compound, space group, theory, result
Zr2SSeTe2, #156, rVV10, density of states within about 0.2 eV of the Fermi level 0.498 states/eV per atom; shear modulus (Hill average) 6.88 GPa; Young's modulus (Hill average) 19.33 GPa; elastic constant C11 63.84 GPa; elastic constant C12 47.07 GPa; elastic constant C13 17.10 GPa
ZnCdBr4, #17, DD-RSH-CAM, calculated smallest direct gap 5.601 eV
K2RbSc3Se6, #8, AK13, mean electronic relative permittivity 5.147; long-wavelength refractive index (mean over directions) 2.269
Cs2HgGeSe4, #121, hybrid DFT (HSE06), calculated band gap 2.60 eV